DFT results

When monoclinic BaPtAuBiSb in P2₁/m is calculated with r2SCAN+rVV10, the V/N is 26.0 A^3/atom.

When NASICON-type MgTi₄(PO₄)₆ is calculated with DFT-r2SCAN, the stiffness coefficient c15 is -2.3 GPa.

When tetragonal Pt₁₅ZnSn₄ in P4/mmm is calculated with DFT-r2SCAN, the ρλ along the worst axis is 68.5 ×10⁻¹⁶ Ω m².

When hexagonal ZrCu₂Zn₃ in P6₃/mmc is calculated with DFT-r2SCAN, the ρλ along the worst axis is 21.7 ×10⁻¹⁶ Ω m².

When trigonal Ag₆Mo₂O₇ClF₃ in P3m1 is calculated with DFT-r2SCAN, the average QTAIM charge of Ag is 0.74 e, the average QTAIM charge of Mo is 2.77 e, the average QTAIM charge of O is -1.02 e, the average QTAIM charge of Cl is -0.57 e and the average QTAIM charge of F is -0.76 e.

When CaCd2As2 in P-3m1 is calculated with r2SCAN with spin–orbit coupling, the valence-band spin-orbit splitting Δ_SO is 0.27 eV, the spin-splitting energy ΔE (VB) is 0.00 meV, the coefficient α of the SOC-induced valence-band spin splitting is 0.00 eV Å, the conduction band spin-splitting energy is 0.00 meV and the k-linear conduction-band spin-splitting coefficient is 0.00 eV Å.

We ran r2SCAN+U+rVV10 on triclinic Ag₂Cu₂Cl₇ in P1̄ and found that its first-neighbor distance r(Cu–Cl) is 2.28 angstrom and its first-neighbor distance r(Ag–Cl) is 2.47 angstrom.

When monoclinic KFe₂(HSeO₃)(SeO₃)₃ in P2 is calculated with r2SCAN+U, the first-neighbor distance r(H–O) is 1.02 angstrom, the first-neighbor distance r(Se–O) is 1.67 angstrom, the first-neighbor distance r(Fe–O) is 1.93 angstrom and the first-neighbor distance r(K–O) is 2.73 angstrom.

When orthorhombic Ga₅As₃Se₃ in Pmm2 is calculated with r2SCAN+rVV10, the hole effective mass along a is 0.33 m0 and the effective hole mass along the crystallographic c axis is 2.2 m0.

We ran DFT-r2SCAN on Sc2Ir3Si4 in Cmce and found that its Sc 3d projected DOS at the Fermi level (states/eV per Sc atom) is 0.57, its Ir 5d projected DOS at the Fermi level (states/eV per Ir atom) is 0.36 and its Si 3p projected DOS at the Fermi level (states/eV per Si atom) is 0.22.

When rhombohedral Rh₃In₃Ga in R3̄m is calculated with DFT-r2SCAN, the absorptive part of the interband relative permittivity at 3 eV is 6.8 and the absorptive part of the interband relative permittivity at 5 eV is 8.5.

When ErFe3(BO3)4 in R32 is calculated with r2SCAN+U, the average QTAIM charge of Er is 2.30 e, the average QTAIM charge of Fe is 2.02 e, the average QTAIM charge of B is 2.42 e and the average QTAIM charge of O is -1.51 e.

We ran r2SCAN+rVV10 on cubic Rb₂LuCuCl₆ in Fm3̄m and found that its conduction-band density-of-states effective mass is 0.35 m0, its conduction band effective density of states N_c at 300 K is 5.2e+18 cm⁻³, its energy separation to the next conduction band is 0.18 eV, its effective mass (holes) is 2.4 m0, its valence-band density-of-states effective mass is 14 m0 and its N_v at 300 K is 1.3e+21 cm⁻³.

We ran r2SCAN shifted to the HSE06 gap on monoclinic ZnPdF₅ in C2/c and found that its refractive index along the b axis at 589 nm is 1.73, its refractive index at 589 nm in a direction 32° from the a axis is 1.74 and its index of refraction at 589 nm for light polarized 57° from the c-axis is 2.74.

We ran r2SCAN+U+rVV10 on trigonal CsYVBr₆ in P312 and found that its DOS-weighted average of E − E_VBM over occupied Br 4p states is -2.75 eV.

We ran DFT-r2SCAN on AmZrO3 in Pnma and found that its formation energy from the elements is -3.44 eV atom⁻¹.

We ran DFT-r2SCAN on orthorhombic CaCu₂AgAl₂ in Cmmm and found that its density of states at the Fermi level is 0.25 per eV per atom.

When hexagonal Na₃Ca₃InP₄ in P6₃mc is calculated with DFT-r2SCAN, the conduction-band density-of-states effective mass is 0.40 m0, the conduction band effective density of states N_c at 300 K is 6.3e+18 cm⁻³, the energy separation to the next conduction band is 0.66 eV, the effective mass (holes) is 0.56 m0, the valence-band density-of-states effective mass is 0.68 m0 and the N_v at 300 K is 1.4e+19 cm⁻³.

We ran r2SCAN with spin–orbit coupling on trigonal CsLiMnCl₆ in P312 and found that its magnetic anisotropy constant K is -0.023 MJ/m³, its MCA energy is -0.037 meV per magnetic atom and its spin magnetisation is 0.13 T.

We ran DFT-r2SCAN on tetragonal NbRu₃ in I4/mmm and found that its absorptive part of the interband relative permittivity at 0.5 eV is 135, its absorptive part of the interband relative permittivity at 0.75 eV is 94, its absorptive part of the interband relative permittivity at 1 eV is 65, its absorptive part of the interband relative permittivity at 1.25 eV is 47, its absorptive part of the interband relative permittivity at 1.5 eV is 44 and its absorptive part of the interband relative permittivity at 2 eV is 34.

We ran DFT-r2SCAN on SrCu4Si in Cmmm and found that its average QTAIM charge of Sr is 1.34 e, its average QTAIM charge of Cu is -0.26 e and its average QTAIM charge of Si is -0.31 e.

When rhombohedral NaLi₃(NO₃)₄ in R32 is calculated with DFT-r2SCAN, the energy above the hull (EAH) is 12 meV per atom, the E_coh per atom is 3.96 eV atom⁻¹ and the ρ is 2.35 g/cm3.

When orthorhombic Co₂Mn₃O₈ in Pmn2₁ is calculated with r2SCAN+U, the magnetization is 0.27 T.

We ran DFT-r2SCAN on SrAg2Ga2 in I4/mmm and found that its V/N is 22.2 A^3/atom.